Simulation summary

Bi3O4Cl (space group P4/mmm)
functional: r2SCAN shifted to the HSE06 gap
calculated absorption edge offset above E_g: 1.20 eV
direct absorption onset at α = 10 μm⁻¹: 4.17 eV
α_direct at λ = 589 nm: 0.00 per μm
η_max of an ideal 0.5 μm thick solar cell (direct transitions only): 3.0 %

SbP5O15 (space group P21/m)
functional: HSE06 hybrid DFT
calculated smallest direct gap: 2.76 eV
calculated E_gap with SO coupling: 2.72 eV
calculated spin-orbit-corrected direct band-gap energy: 2.77 eV

orthorhombic Sc2AuSi (space group Amm2)
functional: r2SCAN meta-GGA
absorptive part of the interband relative permittivity at 3 eV: 10
absorptive part of the interband relative permittivity at 5 eV: 8.4

orthorhombic Zr2PtGa3 (space group Fmmm)
functional: r2SCAN meta-GGA
per-atom electron population of the occupied Ga(4p) states: 2.3
occupied Ga 4p band center relative to the Fermi level: -3.62 eV

K2Cu2PaSe4 (space group C2/m)
functional: r2SCAN+rVV10
hole effective mass along the b axis: 35 mₑ

triclinic Gd2ZnPo2O6(SO4)2 (space group P-1)
functional: r2SCAN meta-GGA
maximum integrated spin magnetization within an atomic sphere: 6.85 μB

hexagonal Hf2CTe (space group P63/mmc)
functional: r2SCAN meta-GGA
calculated E_gap with SO coupling: 0.00 eV

orthorhombic La2AuTe (space group Cmcm)
functional: r2SCAN+rVV10
remark: metallic, and in good metals electrons carry most of the heat
ratio of bulk to shear moduli (K/G): 2.84
compressional wave velocity: 3.41 km s⁻¹
speed of sound (transverse waves): 1.67 km s⁻¹
average acoustic velocity: 1.88 km s⁻¹
Debye temperature: 178 K
minimum phonon thermal conductivity: 0.38 W/(m K)

orthorhombic LaMg4Co (space group Pmma)
functional: r2SCAN meta-GGA
unscreened free-electron (Drude) plasma energy: 3.27 eV
smallest eigenvalue of the unscreened plasma frequency tensor: 2.89 eV
lowest plasmon frequency: 11.01 eV
localized surface plasmon resonance quality factor −ε_1/ε_2 at 633 nm: 0.35
solar-weighted absorptance of an optically thick sample: 38 %
fraction of daylight transmitted by a 10-nm-thick film: 25 %

cubic ZrTiTaNb (space group F-43m)
functional: r2SCAN meta-GGA
ε′(633 nm): -3.5
ε_2 at 633 nm: 13

monoclinic Ni2Pd4Zn (space group C2/m)
functional: r2SCAN meta-GGA
product of resistivity and electron mean free path along the least favourable axis: 13.4 ×10⁻¹⁶ Ω m²
current spin polarization: 49 %

monoclinic Na3PuSb2Te6 (space group C2/m)
functional: r2SCAN+rVV10
E_above_hull: 5 meV per atom
energy of cohesion: 3.11 eV/atom
mass density: 5.78 g cm⁻³
formation enthalpy with spin-orbit coupling: -0.788 eV/atom

monoclinic Pb3GeBr6Cl2 (space group C2/m)
functional: r2SCAN+rVV10
Bader partial charge averaged over Pb sites: 1.26 e
Bader partial charge averaged over Ge sites: 1.02 e
Bader partial charge averaged over Br sites: -0.57 e
Bader partial charge averaged over Cl sites: -0.68 e

monoclinic KTl2NpCl8 (space group P2/m)
functional: r2SCAN+rVV10
DOS at the Fermi level: 0.087 per eV per atom

orthorhombic Ni2B (space group Fddd)
functional: r2SCAN meta-GGA
intensity reflection coefficient at 450 nm: 52 %
intensity reflection coefficient at 550 nm: 58 %
intensity reflection coefficient at 633 nm: 57 %
intensity reflection coefficient at 650 nm: 57 %

orthorhombic Rb2AgNbS4 (space group Fddd)
functional: r2SCAN+rVV10
magnitude of C_Q(S): 7.98 MHz
frequency of the uppermost S NQR line: 4.07 MHz